Simulation summary

Calculations on Os(Hf) in baddeleyite-type HfO₂ (total magnetization (μB): 3 for q = +1, 2 for q = 0) with DD-r²SCAN (remark: the host also self-traps holes; such values missed their lab check) yield an Eem for hole capture at q = 0 (vertical, if radiative) of 2.22 eV and a vertical photoionisation energy for hole release from charge state +1 of 3.97 eV.

With DD-r²SCAN, we obtain for a vacancy of Ga in beta-Ga2O3 [C2/m] (on the Ga site with 4 O neighbours at a mean 1.84 Å, net spin 1 μB at charge -2 and 0 μB at charge -3, in a metastable form at charge -3) (remark: one charge is never the lowest (negative U); an unsure charge correction; such values missed their lab check) an Eem for electron capture at q = -2 (vertical, if radiative) of 0.95 eV and a vertical optical ionization energy, electron to the conduction band, initial charge state -3 of 3.67 eV.

With r2SCAN, we obtain for S(N) in β-Si₃N₄ (at the N site with 3 Si neighbors (average distance 1.74 Å), spin moment 1 μB in the -2 charge state and 0 μB in the -3 charge state, with the -2 charge state in a metastable structure) (remark: it has rearranged away from the named sites; one charge is never the lowest (negative U); a lower electronic state was found; such energies were too low in their lab check) an Eem for electron capture at q = -2 (vertical, if radiative) of 0.10 eV, a vertical optical ionization energy, electron to the conduction band, initial charge state -3 of 2.54 eV, an Eem for hole capture at q = -3 (vertical, if radiative) of 2.45 eV and a vertical photoionisation energy for hole release from charge state -2 of 4.89 eV.

Calculations on Au(Ga) in GaN (total magnetization (μB): 1 for q = -1, 0 for q = -2) with HSE06 (remark: such energies were too low in their lab check) yield an Eem for electron capture at q = -1 (vertical, if radiative) of 0.49 eV, a vertical optical ionization energy, electron to the conduction band, initial charge state -2 of 1.49 eV, an Eem for hole capture at q = -2 (vertical, if radiative) of 1.73 eV and a vertical photoionisation energy for hole release from charge state -1 of 2.72 eV.

With HISS, we obtain for a nearest-neighbor Sn(Si)–Pt(Si) pair in Si (total magnetization (μB): 0 for q = +2, 1 for q = +1) (remark: such values missed their lab check) an Eem for electron capture at q = +2 (vertical, if radiative) of 1.16 eV and a vertical photoionisation energy for hole release from charge state +2 of 0.26 eV.

Calculations on V(In) in CuAu-I ordered In₀.₅Ga₀.₅As [P4̄m2, no. 115] (total magnetization (μB): 1 for q = 0, 2 for q = -1) with DD-r²SCAN (remark: such values missed their lab check) yield an Eem for electron capture at q = 0 (vertical, if radiative) of 0.27 eV and a vertical photoionisation energy for hole release from charge state 0 of 0.38 eV.

With r2SCAN, we obtain for Ru on Ga's site in zinc-blende GaP [F-43m] (net spin 2 μB at charge -1 and 3 μB at charge -2) (remark: the spin is unsure; such energies were too low in their lab check) an Eem for electron capture at q = -1 (vertical, if radiative) of 0.10 eV, a vertical optical ionization energy, electron to the conduction band, initial charge state -2 of 0.40 eV, an Eem for hole capture at q = -2 (vertical, if radiative) of 1.44 eV and a vertical photoionisation energy for hole release from charge state -1 of 1.75 eV.

Calculations on Os(Ga) in InGaZnO₄ [P2/m, no. 10] (cation-ordered cell, M = 2 μB at charge +3, M = 1 μB at charge +2) with HSE06 (remark: such energies were too low in their lab check) yield an Eem for electron capture at q = +3 (vertical, if radiative) of 1.00 eV, a vertical optical ionization energy, electron to the conduction band, initial charge state +2 of 2.89 eV, an Eem for hole capture at q = +2 (vertical, if radiative) of 0.13 eV and a vertical photoionisation energy for hole release from charge state +3 of 2.02 eV.

Calculations on Br(O) in α-Al₂O₃ [R3̄c, no. 167] (μ_tot(q = +4) = 1 μB, μ_tot(q = +3) = 2 μB, q = +3 in a metastable atomic configuration) with HISS (remark: it has rearranged away from the named sites; one charge is never the lowest (negative U); the spin is unsure; an unsure charge correction; such values missed their lab check) yield an Eem for electron capture at q = +4 (vertical, if radiative) of 4.92 eV and a vertical photoionisation energy for hole release from charge state +4 of 4.52 eV.

With HSE06, we obtain for Te(O) in monoclinic ZrO₂ [P2₁/c, no. 14] (at the O site with 3 Zr neighbors (average distance 2.09 Å), spin moment 0 μB in the +2 charge state and 1 μB in the +1 charge state, with the +1 charge state in a metastable structure) (remark: it has rearranged away from the named sites; one charge is never the lowest (negative U); such energies were too low in their lab check) an Eem for electron capture at q = +2 (vertical, if radiative) of 0.41 eV and a vertical optical ionization energy, electron to the conduction band, initial charge state +1 of 3.46 eV.

Calculations on interstitial Ir in α-quartz SiO2 [P3221] (net spin 0 μB at charge -1 and 1 μB at charge -2, in a metastable form at charge -1) with HISS (remark: such values missed their lab check) yield an Eem for electron capture at q = -1 (vertical, if radiative) of 0.38 eV, a vertical optical ionization energy, electron to the conduction band, initial charge state -2 of 3.55 eV, an Eem for hole capture at q = -2 (vertical, if radiative) of 5.42 eV and a vertical photoionisation energy for hole release from charge state -1 of 8.59 eV.

With DD-r²SCAN, we obtain for Ptᵢ in 4H-SiC (total magnetization (μB): 1 for q = +1, 0 for q = 0) (remark: such values missed their lab check) an Eem for electron capture at q = +1 (vertical, if radiative) of 1.56 eV, a vertical optical ionization energy, electron to the conduction band, initial charge state 0 of 2.74 eV, an Eem for hole capture at q = 0 (vertical, if radiative) of 0.77 eV and a vertical photoionisation energy for hole release from charge state +1 of 1.95 eV.

Calculations on a nearest-neighbor V(Ge)–Sb(Si) pair in zinc blende Si₀.₅Ge₀.₅ (ordered-alloy cell, N↑ − N↓ equivalent to 1 μB with defect charge 0 and 0 μB with defect charge -1) with HSE06 (remark: the same atoms are lower as another defect; may be a broken-symmetry spin state; it has rearranged away from the named sites; a lower electronic state was found; such energies were too low in their lab check) yield an Eem for electron capture at q = 0 (vertical, if radiative) of 0.28 eV, a vertical optical ionization energy, electron to the conduction band, initial charge state -1 of 0.79 eV, an Eem for hole capture at q = -1 (vertical, if radiative) of 0.31 eV and a vertical photoionisation energy for hole release from charge state 0 of 0.81 eV.

Calculations on Fe(Ge) in Ge (μ_tot(q = 0) = 2 μB, μ_tot(q = -1) = 3 μB, q = -1 in a metastable atomic configuration) with HSE06 (remark: the spin is unsure; may be a broken-symmetry spin state; depends on the cell's size; such energies were too low in their lab check) yield an Eem for electron capture at q = 0 (vertical, if radiative) of 0.60 eV, a vertical optical ionization energy, electron to the conduction band, initial charge state -1 of 0.67 eV, an Eem for hole capture at q = -1 (vertical, if radiative) of 0.12 eV and a vertical photoionisation energy for hole release from charge state 0 of 0.19 eV.